Calculated properties

DFT (r2SCAN) gives D023 TiAl3 (I4/mmm) a Ti 3d partial density of states at the Fermi level per eV per Ti atom of 0.86 and an Al 3p partial density of states at the Fermi level per eV per Al atom of 0.098. DFT (r2SCAN) predicts that Y6AsP2Se3 (C2/m) has an Y 4d partial density of states at the Fermi level per eV per Y atom of 0.55, an As 4s partial density of states at the Fermi level per eV per As atom of 0.004, an As 4p partial density of states at the Fermi level per eV per As atom of 0.080, a P 3p partial density of states at the Fermi level per eV per P atom of 0.059 and a Se 4p partial density of states at the Fermi level per eV per Se atom of 0.074. DFT (r2SCAN) predicts that Zr4IrAu (P4/mmm) has a Zr 4d partial density of states at the Fermi level per eV per Zr atom of 0.48, an Ir 5d partial density of states at the Fermi level per eV per Ir atom of 0.77 and an Au 5d partial density of states at the Fermi level per eV per Au atom of 0.080. DFT (r2SCAN) gives Mg8RhIn2 (Immm) a Rh 4d partial density of states at the Fermi level per eV per Rh atom of 0.19, an In 5s partial density of states at the Fermi level per eV per In atom of 0.043 and an In 5p partial density of states at the Fermi level per eV per In atom of 0.63. DFT (r2SCAN) predicts that Ti3Pd4Al (Pmma) has a Ti 3d partial density of states at the Fermi level per eV per Ti atom of 1.33, a Pd 4d partial density of states at the Fermi level per eV per Pd atom of 0.27 and an Al 3p partial density of states at the Fermi level per eV per Al atom of 0.32. DFT (r2SCAN) gives YSc2AuO (P4/mmm) an Y 4d partial density of states at the Fermi level per eV per Y atom of 0.77, a Sc 3d partial density of states at the Fermi level per eV per Sc atom of 1.04, an Au 5d partial density of states at the Fermi level per eV per Au atom of 0.12 and an O 2p partial density of states at the Fermi level per eV per O atom of 0.010. DFT (r2SCAN) predicts that MgPt7Sn2P2 (I4/mmm) has a Pt 5d partial density of states at the Fermi level per eV per Pt atom of 0.31, a Sn 5s partial density of states at the Fermi level per eV per Sn atom of 0.11, a Sn 5p partial density of states at the Fermi level per eV per Sn atom of 0.52 and a P 3p partial density of states at the Fermi level per eV per P atom of 0.52. r2SCAN+U predicts that InWO2 (C2/m) has an In 5s partial density of states at the Fermi level per eV per In atom of 0.097, an In 5p partial density of states at the Fermi level per eV per In atom of 0.13, a W 5d partial density of states at the Fermi level per eV per W atom of 0.25 and an O 2p partial density of states at the Fermi level per eV per O atom of 0.099. DFT (r2SCAN) gives La4Fe (Fdd2) a La 5d partial density of states at the Fermi level per eV per La atom of 0.79, a La 4f partial density of states at the Fermi level per eV per La atom of 0.088 and a Fe 3d partial density of states at the Fermi level per eV per Fe atom of 0.44. DFT (r2SCAN) gives Sr5Pd4 (C2/m) a Sr 4d partial density of states at the Fermi level per eV per Sr atom of 0.33 and a Pd 4d partial density of states at the Fermi level per eV per Pd atom of 0.070. DFT (r2SCAN) predicts that LaMg2Co (Cmcm) has a La 5d partial density of states at the Fermi level per eV per La atom of 0.67, a La 4f partial density of states at the Fermi level per eV per La atom of 0.098 and a Co 3d partial density of states at the Fermi level per eV per Co atom of 0.57. DFT (r2SCAN) gives V6NiSb (Pm-3) a V 3d partial density of states at the Fermi level per eV per V atom of 0.88, a Ni 3d partial density of states at the Fermi level per eV per Ni atom of 0.42, a Sb 5s partial density of states at the Fermi level per eV per Sb atom of 0.018 and a Sb 5p partial density of states at the Fermi level per eV per Sb atom of 0.14.